Calculated properties

DFT-PBE run on tetragonal LaSH (P4/nmm) finished: arithmetic mean of the Voigt and Reuss shear moduli = 39.73 GPa, Hill Young's modulus E_H = 100.9 GPa, c11 = 144.2 GPa, c12 = 59.17 GPa, c13 = 51.97 GPa, c33 = 78.92 GPa